Simulation summary

r2SCAN+rVV10 predicts that free-standing pristine monolayer 1H-WSe2 has an in-plane lattice constant of 3.304 Å.